Calculated properties

When the band of the antisymmetric C-H stretch of CH3 bonded to Si (6 modes per cell) at the reacting site after the step SiMe3(NMe2) → SiMe3* + NMe2* on clean α-quartz SiO₂(0001), its surface capped by siloxane (Si-O-Si) bridges (1.4 nm² supercell) is calculated with GGA-PBEsol (remark: not checked against measurements; the product may have lower forms; rough, from few k-points), the absolute IR intensity A per cell (E ∥ surface, both directions summed) is 17 km/mol.